First-principles data

monoclinic ordered In<sub>0.8</sub>Al<sub>0.2</sub>P<sub>0.4</sub>Sb<sub>0.6</sub> in No. 8, (010) facet, 4.4 Å film | DFT (PBEsol) | electron affinity: 3.7 eV
tetragonal Rb<sub>2</sub>CrCl<sub>4</sub> (dirubidium tetrachlorochromate) in No. 139, (100) facet, 5.0 Å film | HSE06 hybrid DFT | electron affinity: 2.8 eV